Calculated properties

formula	space group	theory	remark	result
Rb2W2O7	P21/c	r2SCANh	-	volume 15.4 Å³ per atom
Sr3Fe2O5	Immm	DFT (r2SCAN)	-	density 5.22 g/cm³; energy above competing phases 50 meV/atom; cohesive energy 5.29 eV/atom
Cu4Mg2V6O21	P1	r2SCAN+U with independent particles and r2SCAN+U's gap, where absorption reaches 1 per μm	by direct transitions alone, 0.36 eV above the indirect gap	photon energy at which absorption reaches 1 per μm 2.29 eV
Ba2VO4	I4/mmm	DFT (r2SCAN)	-	volume 15.1 Å³ per atom
BaGd2S4	Pnma	Boltzmann equation in r2SCAN	-	share of the lattice thermal conductivity that is tunnelling between modes at 300 K by the Boltzmann equation in r2SCAN 6.02 %; mean width of the phonons, as a share of their frequency, at 300 K by the Boltzmann equation in r2SCAN 1.90 %
In2BiP	I-42d	r2SCAN+rVV10	-	bulk modulus 51 GPa
Li2PbMgO4	Pmn21	DFT (r2SCAN)	-	formation energy -1.89 eV per atom
BaMg2Cl6	P-31m	DFT (r2SCAN)	-	magnetic moment 0.00 μB per atom